DFT results

| Compound | Space group | Theory | Static permittivity |
|---|---|---|---|
| CsSr2O6I | R3 | GGA-PBEsol | 10.5 |